## ordered Hf$_{0.5}$Zr$_{1.5}$CN (Cm, No. 8), point defect S$_{N}$ (next to 1 Hf and 5 Zr), 12.5% S-doped
DFT (PBE) results
lattice parameter a: 10.98 Å
unit cell dimension b: 3.311 Å
c lattice constant: 5.737 Å
⟨d$_{NN}$⟩ (dopant site, 6-fold coordination): 2.496 Å
change in average atomic volume: 2.808 %

## L12 ScAl$_{3}$, point defect N$_{i}^{×}$, 32-atom supercell, Sc-rich conditions
r2SCAN meta-GGA results
defect formation enthalpy ΔH$_{f}$: -0.6 eV

## Sn2Si3Ge5 (Cm), neutral Si vacancy (site 1 of 2), 30-atom cell
AM05 results
calculated ε(lowest unoccupied) − ε(highest occupied): 0.000 eV

## calcite CaCO$_{3}$, point defect Cu$_{Ca}$, 25% Cu-doped
DFT (PBEsol) results
lattice parameter a: 4.988 Å
c lattice constant: 16.50 Å
⟨d$_{NN}$⟩ (dopant site, 6-fold coordination): 2.144 Å
change in average atomic volume: -6.095 %

## Ta4N5 (I4/m), (001) surface, 6.4 Å film
DFT (PBE) results
WF: 2.8 eV

## VO2(B) (C2/m), (001) surface, 18.5 Å film
r2SCAN meta-GGA results
remark: doubtful: it includes the strain energy of another functional's geometry
surface energy per unit area: 0.6 J m-2

## PdSn, (100)-oriented film, approximately 9 Å thick, with Ge on the outermost Sn sites
DFT (PBE) results
DOS near E$_{F}$ (about ±0.2 eV): 0.421 states/eV per atom

## ordered Al$_{0.5}$Ga$_{0.5}$P$_{0.5}$Sb$_{0.5}$ (Pm, No. 6)
DFT (PBE) results
bulk modulus B$_{0}$: 58 GPa